## CdMn3S4 (space group No. 164), at p = 1.5 GPa
PBEsol results
total magnetic moment per atom: 0.6 μB/atom

## Na4Ag2Co3O6 (space group No. 15)
PBE+U results
total magnetic moment per atom: 0.2 μB/atom

## L12 Ni3Ga
r2SCAN results
total magnetic moment per atom: 0.2 μB/atom
measured: Ni3Ga (Pm-3m): saturation moment per atom 0.029 μB (doped with 0.1 at.% Fe; printed per Fe atom, magnetization)

## AgAuReCl6 (space group No. 146)
rSCAN results
total magnetic moment per atom: 0.3 μB/atom

## Ta3NbCr2N6 (space group Pm), spins ferromagnetic
r2SCAN results
total magnetic moment per atom: 0.2 μB/atom

## V2SnSiO8 (space group No. 44)
PBEsol results
total magnetic moment per atom: 0.2 μB/atom

## Mg2NiZn7O10 (space group No. 8)
r2SCAN results
total magnetic moment per atom: 0.1 μB/atom

## Pb2FeO3F (space group No. 129)
r2SCAN results
total magnetic moment per atom: 0.0 μB/atom

## Ni (nickel) (space group No. 225)
r2SCAN results
total magnetic moment per atom: 0.7 μB/atom
measured: saturation moment per atom 0.6 μB (fcc)

## MnCoPdNi (space group No. 47), under biaxial strain of +1% in the (001) plane, other dimensions fixed
PBEsol results
total magnetic moment per atom: 1.4 μB/atom

## MnSnCl6 (space group No. 146), +1% isotropic strain within the (0001) plane
HSE06 results
total magnetic moment per atom: 0.6 μB/atom

## TlCrVO5 (space group No. 31)
PBE+U results
total magnetic moment per atom: 0.2 μB/atom

## LiYMn3O8 (space group P3m1)
r2SCAN results
total magnetic moment per atom: 0.7 μB/atom

## Cu3Co2Ni (space group P-3m1)
PBEsol results
total magnetic moment per atom: 0.6 μB/atom

## MnSe (manganese selenide) (space group No. 194)
optB88-vdW results
remark: not the ground state
total magnetic moment per atom: 2.3 μB/atom

## Hg2Mn3O8 (space group C2/m)
PBE0 results
total magnetic moment per atom: 0.7 μB/atom